| compound | space group | functional | remark | excess enthalpy over a mechanical mixture of C2/m Sc₅InN₆ and C2/m Y₅InN₆ [meV/atom] |
|---|---|---|---|---|
| Y4ScInN6 | Cm | PBEsol | doubtful: it includes the strain energy of another functional's geometry | 27.36 |